Q: What does DFT (r2SCAN) give for TaON (tantalum oxynitride) (Pca2<sub>1</sub>, No. 29)?
A: The bulk modulus K is 284 GPa.

Q: What does r²SCANh give for Ag<sub>2</sub>PS<sub>3</sub> (silver hexathiohypodiphosphate) (P-31m, No. 162)?
A: The net magnetization is 0.0 μ_B/atom.

Q: What does DFT (PBEsol) give for LiMn<sub>2</sub>P<sub>2</sub> (I4/mmm, No. 139)?
A: The maximum on-site magnetic moment is 1.44 Bohr magnetons, the magnetisation μ<sub>0M</sub> is 0.54 T, the unsigned degree of spin polarisation at E<sub>F</sub> is 10 % and the energy by which FM order is favored over the best competing order is 13 meV per magnetic atom.

Task: estimate the DFT (PBE) result for KCr<sub>2</sub>OF<sub>5</sub> (P4/mmm, No. 123).
Answer: ΔH<sub>f</sub> -2.5 eV per atom

Task: estimate the PBE0 result for YAlF<sub>6</sub> (Fm-3m, No. 225).
Answer: calculated bandgap energy 10.3 eV

Task: estimate the DFT (r2SCAN) result for elpasolite Rb2NaBiF6.
Answer: shear elastic modulus 19.3 GPa and Young's modulus 50 GPa

Q: What does hybrid DFT (HSE06) give for CsLuMo<sub>2</sub>O<sub>8</sub> (P-3m1, No. 164)?
A: The net magnetization is 0.0 μ_B/atom.

Q: What does DFT (r2SCAN) give for Ba<sub>2</sub>H<sub>4</sub>P<sub>2</sub>O<sub>6</sub>(HPO<sub>3</sub>) (P1, No. 1) (spin-restricted)?
A: The calculated bandgap energy is 5.9 eV.

Q: What does DFT (r2SCAN) give for Th<sub>4</sub>Pa<sub>3</sub>Ru<sub>3</sub> (P6<sub>3</sub>mc, No. 186)?
A: The ΔH<sub>f</sub> is -0.4 eV per atom.

Task: estimate the DFT (r2SCAN) result for CrZr<sub>2</sub>NbN<sub>4</sub> (P4/mmm, No. 123).
Answer: atomic volume 11 Å³ per atom

Task: estimate the r²SCAN+U result for RbNiO2 (C2/m).
Answer: theoretical density 5.65 g/cc and energy above the convex hull of competing phases 148 meV per atom

Q: What does r²SCAN+D4 give for ZrI<sub>3</sub> (zirconium triiodide) (Cmcm, No. 63)?
A: The ΔH<sub>f</sub> is -1.1 eV per atom.
Experimentally, ZrI3 (phase not stated) has a formation enthalpy of -397.48 kJ/mol, or -1.0299 eV/atom (298 K).

Task: estimate the an optimally tuned hybrid (PBE-based, with a spin-orbit correction) result for Cs<sub>2</sub>HfF<sub>6</sub> (cesium hexafluorohafnate) (Fm-3m, No. 225).
Answer: min. direct gap minus E<sub>g</sub> (optimally tuned hybrid DFT) 0.05 eV

Task: estimate the DFT (PBE) result for T2-phase Ta<sub>5</sub>GeB<sub>2</sub>.
Answer: net magnetization 0.0 μ_B/atom

Q: What does diffusion Monte Carlo on cohesion (with LDA's fixed nodes) give for yttrium orthoaluminate perovskite?
A: The atomisation energy per atom calculated with diffusion QMC is 6.95 eV per atom.

Task: estimate the DFT (r2SCAN) result for filled skutterudite CeFe4As12.
Answer: calculated bandgap energy 0.0 eV
Measurements on it find a band gap of 0.01 eV (filled skutterudite, polycrystal, resistivity).